Crystal & Space group & Theory & Volume [Å3/atom] \\
\hline
CdMnTe$_2$ & Cm & DFT (PBEsol) & 31 \\
MgZn3Se4 & Cm & hybrid DFT (HSE06) & 24 \\